B11 TiAg (P4/nmm)
functional: BEEF-vdW
density of states N(E) averaged over approximately EF ± 0.2 eV: 0.559 states/eV per atom
mean Fermi velocity ⟨vF⟩: 3.593 10⁵ m/s

Ca2MgS3 (Immm)
functional: MACE-MPA-0 (machine-learned potential)
G_Hill: 40.04 GPa
VRH Young's modulus: 98.27 GPa
VRH Poisson's ratio: 0.227
longitudinal acoustic velocity (polycrystalline average): 6.634 km/s
speed of sound (shear waves, polycrystal): 3.942 km/s
θD from elastic constants: 467.0 K

Al5As3Sb2 (Imm2), in the Ga5As3Sb2 lattice
functional: HSE06
computed band gap: 1.36 eV

GaAl3Sb3As (Pmm2), +0.75% biaxial strain in the (100) plane
functional: HSE06
remark: without LO-TO splitting
highest optical phonon frequency at Γ: 346 cm-1

SrB2Se4 (Cccm)
functional: mBJ
me*: 0.56 m₀

SnSiGe4N8 (Pm)
functional: LDA
me*: 0.31 m₀

HfZrNbN3 (P63mc)
functional: LAK
remark: doubtful: it includes the strain energy of another functional's geometry
formation energy: -1.54 eV per atom

YRu2P2 (I4/mmm)
functional: PBEsol
density of states N(E) averaged over approximately EF ± 0.2 eV: 0.384 states/eV per atom